tetragonal tin oxide Sn4O7 [P4_2/m] | DD-RSH-CAM with spin-orbit coupling | computed band gap Eg 1.48 eV